Calculated properties

## the reaction Sc(Cp)* → Sc* + (Cp)* on Al/Sc-terminated Al3Sc(111)
harmonic transition-state theory on rev-vdW-DF2 results
remark: this method missed its lab check on barriers; a much lower path may exist; DFT didn't follow the whole path
log10 of the forward rate constant in s⁻¹ (200 °C): -6.9
log10 of the forward rate constant in s⁻¹ (300 °C): -3.5
log10 of the forward rate constant in s⁻¹ (400 °C): -1.1
log10 of the backward rate constant in s⁻¹ (300 °C, per site at unit coverages): 7.2